diamond cubic Si in Fd-3m, Li_{Si} defect; DD-RSH-CAM; minimum Li–Si interatomic distance in charge state -2: 2.33 Å; Li dopant offset from the lattice site at q = -2: 0.34 Å
ordered Ge0.25Si0.75 in P-4m2, Li_{Ge} defect, chemically ordered alloy; r²SCAN (remark: this charge state isn't settled); minimum Li–Si interatomic distance in charge state 0: 2.42 Å; Li dopant offset from the lattice site at q = 0: 0.22 Å; minimum Li–Si interatomic distance in charge state -1: 2.32 Å; Li dopant offset from the lattice site at q = -1: 0.55 Å